Computed values

TiNi4GeO8(111) surface (F-43m), terminated by half a plane of Ni over 4 O and Ge, from the bulk band edges
functional: hybrid DFT (HSE06)
ionization potential (IP): 5.46 eV

rutile SnO2 (P42/mnm), Al on Sn's site next to Zn on Sn's site
functional: PBE0
remark: the host may rearrange around Al_Sn–Zn_Sn(0); the host may rearrange around Al_Sn–Zn_Sn(-1)
(0/−1) thermodynamic transition level above the valence band edge: 1.44 eV

rhombohedral SmOF, Sm vacancy, under the most favorable growth conditions for the defect
functional: r2SCAN with HSE06 band edges
midgap formation energy: 1.98 eV

Te(11-20) surface (R-3), terminated by Te over Te and Te
functional: r2SCAN+rVV10
unoccupied surface-state position below the conduction band edge: 0.22 eV
directionally averaged tensile surface stress: 0.2 N/m

HfZrO4 (Pc), La on Zr's site next to W on Hf's site, an ordered alloy
functional: hybrid DFT (HSE06)
remark: some electrons of La_Zr–W_Hf(-4) may be the host's own; some electrons of La_Zr–W_Hf(-5) may be the host's own; La_Zr–W_Hf(-5) may not be converged
(−4/−5) thermodynamic transition level above the valence band edge: 5.49 eV
(−4/−5) thermodynamic transition level below the conduction band edge: 0.10 eV

SnGe6Te8 (R-3)
functional: hybrid DFT (HSE06)
calculated band gap energy E_g of the free-standing monolayer: 0.46 eV

CaLiSb(210) surface (Pnma), terminated by Sb over Ca
functional: DFT (r2SCAN)
directionally averaged tensile surface stress: 0.3 N/m

WLa6O12 (R-3), Cl replacing O, Wyckoff position 18f (0.04, 0.86, 0.89), at the chemical potential limit most favorable to the defect
functional: r2SCAN with HSE06 band edges
midgap formation energy: 0.78 eV

GaN, complex formed by a Ga vacancy and Sn replacing Ga
functional: hybrid DFT (HSE06)
net magnetic moment of the defect with charge 0: 2 μB
net magnetic moment of the defect with charge -1: 1 μB
net magnetic moment of the defect with charge -2: 0 μB

half-Heusler PtYSb(100) surface, terminated by YSb over Pt, from the bulk band edges
functional: hybrid DFT (HSE06)
conduction band minimum below the vacuum level: 2.53 eV

ZnCu2SiSe2S2(113) surface (Fmm2), terminated by Se over Si, from the bulk band edges
functional: DFT (r2SCAN)
conduction band minimum below the vacuum level: 3.93 eV

Mg2GeO4 (Pnma), (010) surface, ending in half a plane of Mg over O, from the bulk band edges
functional: hybrid DFT (HSE06)
conduction band minimum below the vacuum level: 2.59 eV